formula & space group & case & theory & electron effective mass m* [m_0] \\
\hline
wolframite-type GaTaO$_4$ & - & - & r²SCAN & 0.93 \\
LiSbO3 & R-3c & - & r²SCAN & 0.50 \\
HfSi$_2$O$_6$ & No. 21 & external pressure of 5 GPa & optB88-vdW & 0.55 \\
LiBaTeF & No. 129 & - & GGA-PBEsol & 0.48 \\